Calculations on the point defect V_Zn⁰ (next to 2 Sc, 4 Y and 8 Zn) in YScZn6 (P4/mmm, No. 123) (32 atoms per supercell, pure elements as reference) with GGA-PBEsol yield a defect formation energy of 1.86 eV.
With r²SCAN, we obtain for CrNi6Sb (P4/mmm, No. 123) an average DOS within approximately ±0.4 eV of the Fermi level of 0.988 states/eV per atom, a spin polarization near the Fermi level of 29.22 % and a max. atomic spin moment ms of 2.596 Bohr magnetons.
Calculations on the point defect N_i⁰ in IrRh2Al8 (P1, No. 1) (33-atom simulation cell) with r²SCAN yield an average DOS within approximately ±0.4 eV of the Fermi level of 0.279 states/eV per atom.
Calculations on the (0001) SnNi2Se3 surface (P-3m1, No. 164) (5.1 Å thick) with PBEsol+DMFT yield a long-time d-shell moment in the paramagnet (maximum over sites) of 0.194 Bohr magnetons, a maximum instantaneous local moment of a d shell of 1.099 Bohr magnetons and a quasiparticle mass renormalization of 1.189.
With r2SCAN+rVV10, we obtain for the point defect Cr_Mo in Nb4MoSi3 (C2/c, No. 15) (site fraction 1/4) a substitutional energy of 0.45 eV.
Calculations on a neutral Cu interstitial in HfSnPt2S8 (P1) (24-atom cell, from the pure elements) with r2SCAN+rVV10 (remark: doubtful: it includes the strain energy of another functional's geometry) yield a defect formation energy of 0.39 eV.
Calculations on the point defect Li_i⁰ in HfNbPtS6 (P3m1, No. 156) (36-atom simulation cell) with rVV10 yield an average DOS within approximately ±0.4 eV of the Fermi level of 0.300 states/eV per atom.
Calculations on the (110) surface of ZrTi4Co (P4/mmm) (8.4 Å film) with GGA-PBEsol yield an average DOS within approximately ±0.2 eV of the Fermi level of 1.284 states/eV per atom and a max. atomic spin moment ms of 0.000 Bohr magnetons.
With r²SCAN, we obtain for Pd8ON15 (R-3, No. 148) (near configuration) a minimum distance between the two oxygen atoms of 1.429 Å.
With r2SCAN+rVV10, we obtain for the point defect Pb_Na (site 2 of 2) in Na3LiI4 (Cmmm, No. 65) (site fraction 1/12) a total spin magnetic moment of the cell of 1 Bohr magnetons and a max. atomic spin moment ms of 0.456 Bohr magnetons.
With SOGGA, we obtain for the point defect Ta_Ca in Ca3AlO (Pm-3m, No. 221) (site fraction 1/24) (remark: doubtful) a substitutional energy of 2.28 eV.
With GGA-PBEsol, we obtain for the (100) D023 zirconium trialuminide surface (I4/mmm, No. 139) (8.0 Å thick) (remark: doubtful) an average DOS within approximately ±0.2 eV of the Fermi level of 0.511 states/eV per atom.
Calculations on the (110) Mg2Sc3Ni2 surface (Cmmm, No. 65) (3.6 Å thick) with HSE yield an average DOS within approximately ±0.2 eV of the Fermi level of 0.597 states/eV per atom, a spin polarization near the Fermi level of 3.75 % and a max. atomic spin moment ms of 0.960 Bohr magnetons.
Calculations on the (010) Mn3ReO6 surface (P21/c, No. 14) (5.2 Å thick) with r²SCAN (remark: not the ground state) yield a net magnetization of 1.40 μ_B/atom.
With SG4, we obtain for the (100) Ba2TaAs3 surface (Cmcm, No. 63) (12.8 Å thick) (remark: doubtful: it includes the strain energy of another functional's geometry) a surface energy γ of 0.57 J/m2.
With r2SCAN+rVV10, we obtain for the point defect Pt_Rh in C15 LuRh2 (site fraction 1/16) a substitutional energy of -0.61 eV.